Computed values

C1 N2 O2 Yb2 (space group P-3m1, no. 164), substitutional Se impurity at the N site, 1/8 substitution; r2SCAN-L; density of states within about 0.4 eV of the Fermi level 0.308 states/eV per atom
Sb1 Sc1 Sr1 (space group I4/mmm, no. 139), neutral Sb on the Sc site, supercell size: 30 atoms; rev-vdW-DF2; density of states within about 0.4 eV of the Fermi level 0.877 states/eV per atom
Hf4NbC4 (space group I4/m), Mo substituting for Nb, 1 in 4; HSE06; density of states within about 0.4 eV of the Fermi level 0.336 states/eV per atom
Al1 Cl6 Co1 (space group C2, no. 5), sheet, 1 monolayer; r2SCAN+rVV10; calculated smallest direct gap 2.089 eV
TiMoSn (space group I4/mmm); sX-LDA; density of states within about 0.4 eV of the Fermi level 0.658 states/eV per atom
Fe1 Mn2 O9 Sr3 (space group P3m1, no. 156); HISS; largest spin moment on one atom 3.711 μB
Co5 Ru1 (space group P-3m1, no. 164), substitutional Ir impurity at the Co site (site 4 of 5), 3.33% Ir-doped; r²SCAN; lattice constant a 2.555 Å; lattice constant c 24.28 Å; mean distance from the doped site to its 12 nearest neighbours 2.545 Å; change in volume per atom 0.864 %
Cr1 W3 (space group Fm-3m, no. 225), substitutional Ni impurity at the Cr site, 1/8 substitution; r²SCAN (remark: doubtful); substitution energy 0.6 eV